Computed values

We ran r2SCAN on polar o-Hf0.25Zr0.75O2 with 6.25% of the cations replaced by Gd and 1.56% of the O sites left vacant as compensation (stress-free, one quasi-random Zr23Hf7Gd2O63 cell) (remark: not checked against measurements) and found that its VRH bulk modulus is 201 GPa and its polycrystalline shear modulus in the Hill approximation is 99 GPa. We ran LDA on polar orthorhombic (Pca21) ZrO2 with Al on 6.25% of the cation sites and Cl on 3.12% of the anion sites (stress-free, one quasi-random Zr30Al2O62Cl2 cell) (remark: not checked against measurements; uncertain, as one strain is very soft) and found that its VRH bulk modulus is 199 GPa and its polycrystalline shear modulus in the Hill approximation is 97 GPa. We ran PBEsol on Hf0.5Zr0.5O2 in the polar orthorhombic Pca2_1 structure with S substituted on 1.56% of the anion sites (stress-free, one quasi-random Hf16Zr16O63S cell) (remark: not checked against measurements) and found that its VRH bulk modulus is 209 GPa and its polycrystalline shear modulus in the Hill approximation is 105 GPa. We ran r2SCAN+rVV10 on monoclinic (P21/c) ZrO2 with Mg on 3.12% of the cation sites, compensating vacancies on 1.56% of the O sites and uncompensated vacancies on 3.12% of the O sites (stress-free, one quasi-random Zr31MgO61 cell) (remark: not checked against measurements) and found that its VRH bulk modulus is 187 GPa and its polycrystalline shear modulus in the Hill approximation is 86 GPa. We ran PBEsol on polar orthorhombic (Pca21) HfO2 with Y on 3.12% of the cation sites and P on 3.12% of the cation sites (stress-free, one quasi-random Hf30YPO64 cell) (remark: not checked against measurements) and found that its VRH bulk modulus is 202 GPa and its polycrystalline shear modulus in the Hill approximation is 100 GPa. We ran PBEsol on cation-codoped polar orthorhombic ZrO2 containing La (12.5% of cation sites) and Mo (6.25% of cation sites) (stress-free, one quasi-random Zr26La4Mo2O64 cell) (remark: not checked against measurements; uncertain, as one strain is very soft) and found that its VRH bulk modulus is 170 GPa and its polycrystalline shear modulus in the Hill approximation is 76 GPa. When tetragonal P42/nmc HfO2 with Ca and W substituting 3.12% and 3.12% of the cations, respectively (stress-free, one quasi-random Hf30CaWO64 cell) is calculated with r2SCAN+rVV10 (remark: not checked against measurements; the tetragonal cell is distorted, and is tetragonal only on average), the VRH bulk modulus is 200 GPa and the polycrystalline shear modulus in the Hill approximation is 57 GPa. When cation-codoped polar orthorhombic HfO2 containing Si (6.25% of cation sites) and Sn (6.25% of cation sites) (stress-free, one quasi-random Hf28Si2Sn2O64 cell) is calculated with LDA (remark: not checked against measurements; the polar phase is strongly distorted; uncertain, as one strain is very soft), the VRH bulk modulus is 180 GPa and the polycrystalline shear modulus in the Hill approximation is 75 GPa. When polar orthorhombic (Pca21) HfO2 with Ca on 6.25% of the cation sites and Ta on 12.5% of the cation sites (stress-free, one quasi-random Hf26Ta4Ca2O64 cell) is calculated with PBEsol (remark: not checked against measurements), the VRH bulk modulus is 208 GPa and the polycrystalline shear modulus in the Hill approximation is 102 GPa. We ran r2SCAN+rVV10 on tetragonal P42/nmc ZrO2 with Sr and Nb substituting 3.12% and 6.25% of the cations, respectively (stress-free, one quasi-random Zr29Nb2SrO64 cell) (remark: not checked against measurements) and found that its VRH bulk modulus is 171 GPa and its polycrystalline shear modulus in the Hill approximation is 57 GPa. When polar o-Hf0.5Zr0.5O2 with 6.25% of the cations replaced by Tb and 1.56% of the O sites left vacant as compensation (stress-free, one quasi-random Hf15Zr15Tb2O63 cell) is calculated with r2SCAN+rVV10 (remark: not checked against measurements), the VRH bulk modulus is 212 GPa and the polycrystalline shear modulus in the Hill approximation is 105 GPa. We ran r2SCAN+rVV10 on polar orthorhombic (Pca21) ZrO2 with Eu on 12.5% of the cation sites and compensating vacancies on 3.12% of the O sites (stress-free, one quasi-random Zr28Eu4O62 cell) (remark: not checked against measurements; a more distorted form of the stress-free polar phase is lower) and found that its VRH bulk modulus is 205 GPa and its polycrystalline shear modulus in the Hill approximation is 88 GPa.